Computed values

## Cu2Al3 (P-3m1), free-standing 1.14 nm thick (10-10) film, 10 atomic layers, both faces Al-terminated, 300 K, current along [1-210]
RPBE on rescaled r2SCAN geometries results
remark: not checked against measurements
ballistic conductance per width: 8.89 G₀/nm
ballistic conductance per cross-sectional area: 0.595 ×10¹⁵ S/m²
ratio to the bulk's ballistic conductance per area: 0.979
ratio to the bulk's conductivity (at the same constant relaxation time): 0.824

## orthorhombic-phase (100) Hf0.5Zr0.5O2 on top of a-Al2O3, Zr atom (bonded to 6 O at 2.12 to 2.29 Å; 2.1 Å from the defect's centre; 1.4 Å into the orthorhombic Hf0.5Zr0.5O2 from the interface) at an O vacancy (charge -1; spin moment 1 μB; at the interface) in a stack
HSE06 ΔSCF results
remark: atoms' shifts narrowly missed their lab check; one small model of the interface; the alloy is an ordered stand-in; the mean of any spin-split line
core-level Zr 3d binding-energy shift (relative to the mean line inside the orthorhombic Hf0.5Zr0.5O2 without the defect): -2.40 eV

## thermal ALD of ZrSi2 on Si-terminated ZrSi2(021) (axes c < a < b) from Zr(CH3)2Cp2, then SiH4, then H2, doses: 10 Pa for 2 s then 100 Pa for 10 s then 100 Pa for 10 s, with 5 s purges
a mean-field microkinetic model on RPBE//rev-vdW-DF2 (worse than guessing on published processes) results
remark: this model missed its lab check; the model has no sink for the precursor's carbon, so any that stays limits growth; no growth of ZrSi2; that may be false, as this functional puts deposition too far uphill; not yet steady
net Si growth per cycle (400 °C): 0.025 atoms/nm²
net Zr growth per cycle (400 °C): 0.00 atoms/nm²

## a-InGaO (In:Ga = 1:2), O atom (bonded to 1 In and 2 Ga; 2.79 Å from the defect) at an O vacancy (charge +2; the missing O was bonded to 3 Ga; nearest metals Ga at 2.0 Å, Ga at 2.1 Å, Ga at 2.2 Å, In at 3.2 Å and Ga at 3.7 Å)
LAK on r2SCAN geometries results
remark: such values missed their lab check; a learned potential made the glass; includes a lasting rearrangement of the glass
quadrupole coupling C_Q of ¹⁷O: 4.11 MHz

## amorphous HfO2/monolayer WS2 stack, O atom (bonded to 4 Hf at 2.07 to 2.34 Å; 2.4 Å from the defect's centre; 6.1 Å into the amorphous HfO2 from the other interface) at an O vacancy (charge 0; 6.2 Å into the amorphous HfO2 from the interface) in a stack
HSE06 on HSE06+D3(BJ) geometries results
remark: one small model of the interface
intrinsic-atomic-orbital (IAO) charge of O (ground state): -0.77 e

## Ir(CH2CHCH2)(CO)3* → Ir(CH2CCH2)(CO)3* + H* on Ir(211) already carrying 7.7 × 10¹⁴ NH/cm², supercell area of 1.82 nm²
rev-vdW-DF2 results
remark: the barrier may be far too high, as the path may not begin at the reactant's lowest pose
C-H distance in the transition state (breaking bond): 1.51 Å
magnitude of the transition state's imaginary frequency (rigid slab): 674 cm-1
net Bader charge on the adsorbate in the transition state: -0.71 e
zero-point correction to the forward barrier: -0.13 eV

## HfZrO4 (Pc), Mg on Hf's site next to Ta on Hf's site, polar orthorhombic phase, Hf and Zr in alternate (001) planes, charge -2, spin 1/2, about C1 symmetry, nucleus: Ta with 7 O at 2.01 to 2.31 Å, part of the defect and with the most spin
hybrid DFT (HSE06) results
net spin on the atom (in its Voronoi cell): 0.689 electrons
net s spin on the atom (in its PAW sphere): 0.085 electrons
net p spin on the atom (in its PAW sphere): 0.001 electrons
net d spin on the atom (in its PAW sphere): 0.686 electrons
net f spin on the atom (in its PAW sphere): 0.001 electrons

## diamond cubic Si (Fd-3m), In on Si's site next to Te on Si's site, net spin 0 μB at charge +1 and 1 μB at charge 0
DD-r2SCAN results
remark: depends on the cell's size
transition level above valence band (+1/0): 1.01 eV
transition level below conduction band (+1/0): 0.14 eV

## aqueous oxidation of the Si-Ge bond of Si(OH)2-Ge on an edge of a ten-atom cage cut from silicon and capped with H, as on a (100) face, with Si elsewhere (a cluster model of SiGe) by peracetic acid, with 3 extra water molecules treated explicitly, 1 mol L⁻¹ etchant, oxidation via a multistep mechanism
PBE0-D3(BJ)/SMD//B3LYP-D4 results
remark: this method missed its lab check
Gibbs energy of the reactant complex relative to the separated reactants (25 °C): 2.9 kJ/mol
Gibbs energy of the first transition state relative to the separated reactants (Si-O forms and H transfer, 25 °C): 64.9 kJ/mol
Gibbs energy of the intermediate relative to the separated reactants (adduct, 25 °C): 62.8 kJ/mol
Gibbs energy of the second transition state relative to the separated reactants (Ge-O forms, Si-Ge breaks and O-O breaks, 25 °C): 63.9 kJ/mol
Gibbs energy of the product complex relative to the separated reactants (25 °C): -424.4 kJ/mol

## Cl on O's site in amorphous In-Ga-Zn oxide (In:Ga:Zn = 1:1:2), at an O site originally bonded to Zn at 1.94 Å, Zn at 2.00 Å, In at 2.12 Å, Ga at 2.14 Å, Fermi level at the conduction band minimum, against ½Cl2 and ½O2
hybrid DFT (HSE06) results
remark: a learned potential made the glass; not checked against measurements; one site in one model; includes a lasting rearrangement of the glass
formation energy (charge +1): 1.49 eV

## hexagonal La2O3, substitutional C on the La site (CLa), spin-polarized, total moment 1 μB at charge state -4 and 0 μB at charge state -5
DFT (r2SCAN) results
remark: the same atoms are lower as another defect; an unsure charge correction; such barriers missed their lab check, and real ones can be far lower
classical capture barrier from the configuration-coordinate curves (electron capture at charge -4): 0.03 eV
Marcus capture barrier (electron capture at charge -4): 0.03 eV

## HCOOH* → HCOO* + H* on Ru(0001) already carrying 2.0 × 10¹⁴ CH2CHCHCH2/cm², supercell area of 1.02 nm²
r2SCAN+rVV10//rev-vdW-DF2 results
remark: the same calculation in rev-vdW-DF2 missed its lab check on clean surfaces' barriers; any barrier to entering the layer is left out
energy of the transition state relative to the gas-phase reactant: -0.87 eV

## 4H-SiC (#186), Rh interstitial (Rh_i), 4H polytype, charge +1, spin 1, about C3v symmetry, nucleus: Si with 4 C at 1.86 to 1.95 Å and 1 Rh at 2.57 Å, 2.57 Å from the atom with the most spin, mean of 3 alike
r2SCAN on HSE06 geometries results
remark: the ground state is unsure; the isotropic part lacks core polarization
isotropic ²⁹Si hyperfine coupling a: -12.7 MHz
axial ²⁹Si hyperfine coupling b (A∥ = a + 2b): 0.72 MHz

## the gas-phase protolysis Hf(N(CH3)2)3Cp + HCOOH → Hf(N(CH3)2)3(HCOO) + CpH
transition-state theory with Eckart tunneling on PBE0-D3(BJ)//ωB97X-D3(BJ) results
remark: the same calculation in ωB97M-V missed its lab check on rates; part of the path wasn't followed, so the barrier may be higher
log10 of the rate constant in cm³ molecule⁻¹ s⁻¹ (100 °C, high-pressure limit): -20.9
log10 of the rate constant in cm³ molecule⁻¹ s⁻¹ (200 °C, high-pressure limit): -19.8
log10 of the rate constant in cm³ molecule⁻¹ s⁻¹ (300 °C, high-pressure limit): -19.0
log10 of the rate constant in cm³ molecule⁻¹ s⁻¹ (400 °C, high-pressure limit): -18.4

## gaseous SbMe2Ph, name: dimethyl(phenyl)antimony
r2SCAN-D4//ωB97X-D3(BJ) results
remark: not checked against measurements
vertical ionization energy: 8.19 eV
adiabatic ionization energy: 7.52 eV

## a single Hf adatom on bare WC(0001), ending in W
r2SCAN+rVV10 results
remark: this method missed its lab check on metal adatoms
adsorption energy from the free atom (negative if bound): -5.896 eV

## gaseous SnH(OH)3, name: hydridotrihydroxotin
binary-encounter-Bethe (BEB) theory on G0W0 levels//ωB97X-D3(BJ) results
remark: this method missed its lab check
peak total electron-impact ionization cross section: 9.87 Å²

## HBr attack on a Cd(OH)(H2O)2-TeH cluster representing CdTe with Cd–Te bond rupture in aqueous medium, microsolvated by 3 additional H2O, c(preassociated etchant) = 1 mol/L, entering ligand first adds to the metal center
ωB97M-V/C-PCM//B3LYP-D4 results
remark: this method missed its lab check; the metal has fewer neighbors than in many solids, so may react far more easily than its film; the metal may hold too few waters; ωB97M-V's barriers on metals are below measured ones
Gibbs energy barrier at 25 °C (largest rise from the reactants or any minimum reached first): 50.3 kJ/mol
log10 of the Eyring rate per bond in s⁻¹ (25 °C, 1 mol/L of preassociated etchant): 4.0

## I_Se-doped wurtzite CdSe (P63mc, 2.78% of Se sites, 4.9×10²⁰ cm⁻³), periodic dopant array, charge state q = 0, cell fixed to the undoped r2SCAN+rVV10 lattice, no SOC
LAK on r2SCAN geometries results
remark: the same calculation in HSE06 missed its lab check
rise of the absorption edge (undoped host with as many electrons in rigid bands): 1.159 eV
optical effective mass (undoped host with as many electrons in rigid bands): 0.337 m_e
unscreened plasma energy (undoped host with as many electrons in rigid bands): 1.41 eV

## AlI3 adsorbed on the Br-precovered (7.7 nm⁻²), Al/Sc-terminated Al3Sc(111) surface, supercell area of 1.16 nm²
RPBE//rev-vdW-DF2 results
remark: the same calculation in rev-vdW-DF2 missed its lab check on clean surfaces
adsorption energy (negative if bound): 0.25 eV

## hydroxylated α-cristobalite SiO2(101) (single silanols, 4.9 OH/nm²), reaction In-O-H* + TiCl4 → In-O-TiCl3* + HCl (next cycle's ligand exchange; following O-H* + InMe3 → O-InMe2* + CH4 and then O-InMe2* + H2O → O-InMe(OH)* + CH4 and then O-InMe(OH)* + H2O → O-In(OH)2* + CH4; the grafted In is bonded to one O and one OH of the surface), cell area 1.63 nm²
RPBE//r2SCAN+rVV10 results
remark: not checked against measurements; the starting surface has a lower form
adsorption energy before reaction (negative if bound): -0.44 eV
reaction energy (from the separated reactants to the separated products, at the best site found): -0.26 eV

## Mg1 O1, complex formed by substitutional Ti on the Mg site and substitutional Na on the Mg site (TiMg–NaMg), -1 charge state, total spin 1, close to C2v
PBEsol on HSE06 geometries results
net spin on all the Mg atoms: 0.11 electrons
net spin on all the Na atoms: 0.01 electrons
net spin on all the O atoms: 0.30 electrons
net spin on all the Ti atoms: 1.59 electrons

## β-Si3N4, substitutional Tc on the Si site (TcSi), charge +2, spin 1/2, about Cs symmetry, nucleus: Si with 4 N at 1.71 to 1.79 Å, 3.16 Å from the atom with the most spin
PBEsol on HSE06 geometries results
net spin on the atom (in its Voronoi cell): 0.006 electrons

## the gas-phase oxidative addition Ir(EtCp) + HBr → IrH(EtCp)Br
ωB97X-D3(BJ) results
reaction entropy at 298 K and 1 bar: -166.3 J/(mol K)
zero-point contribution to the reaction enthalpy: 13.1 kJ/mol

## bare zinc-blende ZnS(110), Br atom (bonded to Zn of the surface; accepting an H bond from S) of reacted HBr (split into Br (on Zn) and H (on S)), coverage 0.82 × 10¹⁴ cm⁻²
PBEsol ΔSCF on r2SCAN+rVV10 geometries results
remark: its lab check passed, but had no case like this; other products may be lower
core-level Br 3d5/2 binding energy (from the vacuum level of the adsorbate-free surface, calibrated to one measured line): 73.70 eV

## SiHCl3 adsorbed on Co/Si-terminated CoSi(100) precovered with 8.5 Cl per nm², 1.17 nm² cell
rev-vdW-DF2 results
remark: the surface itself rearranges
longest Cl-Si bond length within the adsorbate: 2.05 Å
Si-H bond length within the adsorbate: 1.47 Å

## gas-phase intermediate on the protolysis route from Ta(NH2)I4 + NH3 to Ta(NH2)2I3 + HI, singlet state, with the old H-N and the new Ta-N as its only reacting bonds
ωB97X-D3(BJ) results
entropy at 298 K and 1 bar relative to the separated reactants: -137.5 J/(mol K)
total Hirshfeld charge on the first reactant's atoms: -0.20 e

## polar orthorhombic HfO2 (#29), complex formed by the H interstitial and substitutional Sc on the Hf site (H_i–Sc_Hf), charge -1, spin 1/2, about C1 symmetry, nucleus: Sc with 7 O at 2.11 to 2.31 Å and 1 H at 2.39 Å, part of the defect, 2.39 Å from the atom with the most spin
hybrid DFT (HSE06) results
remark: transition-metal guests' couplings missed their lab check; this charge is never the stable one; the electron may be partly the host's own
isotropic ⁴⁵Sc hyperfine coupling a: -3.76 MHz
axial ⁴⁵Sc hyperfine coupling b (A∥ = a + 2b): -0.49 MHz

## the reaction SiH2I2* → SiH2I* + I* on Si-terminated NbSi2(10-12) precovered with 6.5 Br per nm², 1.53 nm² cell
optB88-vdW//rev-vdW-DF2 results
remark: the same calculation in rev-vdW-DF2 missed its lab check on clean surfaces' barriers; the surface itself rearranges; the layer rearranges into a higher form than its reference, and a lower one may exist; the barrier may be too low, as DFT didn't follow the whole path; it binds differently on the clean surface
energy of the transition state less that on the clean surface, both relative to the gas: 2.57 eV

## HfSiO4 on Si(001), O atom (bonded to 2 Si at 1.60 to 1.68 Å with an angle of 137°; 1.6 Å from the defect's centre; 0.2 Å into the Si from the interface) at a Si dangling bond (backed by two Si and one O) (charge +1; 1.1 Å into the Si from the interface) in a stack
hybrid DFT (HSE06) results
remark: one small model of the interface
intrinsic-atomic-orbital (IAO) charge of O (ground state): -0.88 e

## amorphous HfO2 on amorphous Al2O3, interstitial H (charge -1; 0.2 Å into the amorphous HfO2 from the interface; nearest its centre are H at 0.0 Å, Hf at 1.9 Å and Hf at 2.0 Å) in a stack
PBEsol on HSE06 geometries results
remark: atoms' shifts narrowly missed their lab check; one small model of the interface; includes a wider rearrangement of the stack
initial-state Hf 4f binding-energy shift caused by the defect (one atom 1.9 Å from the defect's centre): -0.53 eV
initial-state Hf 4f binding-energy shift caused by the defect (one atom 2.0 Å from the defect's centre): -0.21 eV
initial-state O 1s binding-energy shift caused by the defect (one atom 2.3 Å from the defect's centre): -0.13 eV
initial-state O 1s binding-energy shift caused by the defect (one atom 2.4 Å from the defect's centre, the 4th highest in value of 4 sorts there): -0.50 eV
initial-state O 1s binding-energy shift caused by the defect (one atom 2.4 Å from the defect's centre, the 3rd highest in value of 4 sorts there): -0.42 eV
initial-state O 1s binding-energy shift caused by the defect (one atom 2.4 Å from the defect's centre, the 2nd highest in value of 4 sorts there): -0.16 eV

## As1 Ga1, complex formed by substitutional O on the As site and a Ga antisite on the As site (OAs–GaAs), lowest-energy configuration for each charge state
DD-r2SCAN results
remark: the spin is unsure
relaxation volume (charge +1, Fermi level at the valence band top): -8.9 Å³
relaxation volume (charge +1, Fermi level at the conduction band bottom): 9.2 Å³
slope of the formation energy with tensile biaxial strain in the (001) plane (charge +1, Fermi level at the valence band top, minimum over orientations): -20 meV/%
slope of the formation energy with tensile biaxial strain in the (001) plane (charge +1, Fermi level at the valence band top, maximum over orientations): 93 meV/%
slope of the formation energy with tensile strain under uniaxial stress along [110] (charge +1, Fermi level at the valence band top, minimum over orientations): -50 meV/%
slope of the formation energy with tensile strain under uniaxial stress along [110] (charge +1, Fermi level at the valence band top, maximum over orientations): 113 meV/%